Simulation summary

crystal  symmetry  case  functional  remark  result
amorphous oxide with a metal composition of In:Ga:Zn = 1:1:2  -  In atom (with a share of the trapped electrons; neighbours O at 2.16, 2.19, 2.30, 2.56 and 2.57 Å; nearest metal Zn at 2.77 Å; 2.01 Å from the defect) at an O vacancy (charge 0; the missing O was bonded to 2 In and 2 Zn; nearest metals Zn at 1.7 Å, In at 2.0 Å, In at 2.1 Å, Zn at 2.4 Å and In at 3.2 Å)  HSE06 ΔSCF on r²SCAN geometries  not checked against measurements; a learned potential made the glass  In 3d core-level binding energy shift relative to the In average in the defect-free film -0.21 eV
amorphous InGaZnO4  -  Ga atom (bonded to 4 O; 2.64 Å from the defect) at interstitial H (charge +1; as a hydroxyl; nearest metals Ga at 2.5 Å, Ga at 2.6 Å, In at 2.6 Å, Ga at 2.9 Å and Zn at 3.1 Å)  HSE06 on r²SCAN geometries  such values missed their lab check; a learned potential made the glass  C_Q(⁷¹Ga) 19.7 MHz
(0001) surface of β-Si3N4 covered by 6.0 NH2 and 6.0 NH per nm²  -  reaction N-H* + InMe3 → N-InMe2* + CH4 (first ligand exchange), 1.50 nm² surface cell  rev-vdW-DF2//r²SCAN+rVV10  not checked against measurements  reactant adsorption energy (negative if bound) -0.88 eV; reaction energy from separated reactants to separated products -0.78 eV; ΔE_rxn from the separated reactants to the separated products, at the most favourable site found -0.98 eV; energy of the adsorbed products relative to the separated reactants, before desorption -0.92 eV; energy of desorption of the gaseous product 0.14 eV
Al(CH3)2Cl + Si2H6 → AlH(CH3)Cl + CH3SiH2SiH3 (gas-phase ligand exchange)  -  -  PBE0-D3(BJ)//ωB97X-D3(BJ)  not checked against measurements  ΔHr(T = 298 K) 8.7 kJ mol⁻¹
low-density a-SiO2  -  reaction Si-O + H2O → Si-OH + H-O of one molecule with one Si-O bond, for one representative 1.61 Å Si–O bond, attacked Si coordinated by 4 O, leaving O by 2 Si, Si–O–Si angle 146°  r²SCAN+rVV10  the glass is a bond-switching model  zero-point contribution to the precursor-state energy (referenced to the gas-phase molecule and pristine glass) 0.05 eV; ZPE of the transition state minus that of the free gas and the empty glass 0.02 eV; ΔE_ZPE for the reaction (starting from the free gas and the empty glass) 0.09 eV
orthorhombic NiSi  Pnma, #62  Ni_i, in an interstitial hole (non-split), lowest formation energy among the sites found  r2SCAN meta-GGA  -  relaxation volume in a 96-site supercell 12.6 Å3; net atomic charge of interstitial Ni from Bader analysis -1.22 e
Y_Mo point defect in suspended monolayer 2H-MoTe2  -  -  rev-vdW-DF2  not checked against measurements  defect formation energy in the neutral charge state, with chemical potentials set by hcp Y and bcc Mo -0.39 eV
amorphous Al2O3 with 7.2 OH/nm²  -  reaction O-H* + Ru(EtCp)2 → O-Ru(EtCp)* + EtCpH (Ru(EtCp)2 = bis(ethylcyclopentadienyl)ruthenium) at a full inhibitor layer of acetylacetone (enol) (bound by Hacac + OH* → C5H7O2* + H2O; 3.6 per nm²), 1.11 nm² supercell  HSE06-D3(BJ)//r²SCAN+rVV10  not checked against measurements; crowded by its periodic images; from a constrained structure, not a true saddle; one patch of a glass that a learned potential made; the slab has a lower form  ΔE‡ (from the adsorbed state) 5.11 eV
dissociative (e,2e) reaction of gas-phase FeO2 leading to neutral FeO and the O⁺ ion  -  -  CCSD(T)//ωB97X-D3(BJ)  not checked against measurements; some of this molecule's thresholds have a large triples correction; a ground state's spin is unsure  minimum energy thermochemically required for the reaction at 0 K 17.85 eV
amorphous oxide with a metal composition of In:Ga:Zn = 2:1:1  -  In atom (bonded to 6 O; 3.75 Å from the defect) at an O vacancy holding one H (charge -1; as H on metal; the missing O was bonded to 3 In and 1 Zn; nearest metals Ga at 1.6 Å, In at 1.7 Å, In at 2.4 Å, Zn at 3.0 Å and In at 3.6 Å)  r2SCAN meta-GGA  not checked against measurements; a learned potential made the glass; metals trap two of the electrons, and in HSE06 such forms are almost never as stable as charge +1; without the cell's charged background, about 0.2 eV higher per unit of positive charge; with the core hole its sign may differ  In 1s XPS binding energy shift (initial-state approximation) referenced to the mean of all In sites in the defect-free film -0.14 eV; initial-state In 1s core-level binding energy shift relative to the same atom in the defect-free structure -0.09 eV
the aqueous oxidation of the Si-Si bond of Si(SiH3)(SnH3)(OH)-SiH3 (a cluster model of SiGeSn) by peracetic acid  -  3 further explicit waters, etchant at 1 mol/L, multistep oxidation  ωB97M-V/SMD//B3LYP-D4  this method missed its lab check  relative Gibbs energy of the pre-reactive complex (25 °C, separated reactants as zero) 19.4 kJ mol⁻¹; relative Gibbs free energy of TS1 (Si-O bond forming and 2 H transfers, 25 °C, separated reactants set to zero) 71.5 kJ mol⁻¹; Gibbs free energy of the intermediate (adduct) relative to the separated reactants at 25 °C 64.2 kJ mol⁻¹; Gibbs free energy change from the free reactants to the second transition state (Si–O bond forms as the Si–Si and O–O bonds break, with 2 hydrogen transfers) at 25 °C 84.7 kJ mol⁻¹; G(product complex) − G(separated reactants) at 25 °C -505.9 kJ mol⁻¹
aniline adsorbed on bare Al(111)  -  coverage 0.91 per nm², intact  r²SCAN+rVV10  -  shortest adsorbate–surface N–Al distance 2.20 Å; largest change in d(C–N) from the free to the adsorbed molecule 0.042 Å; largest change in d(N–H) from the free to the adsorbed molecule 0.010 Å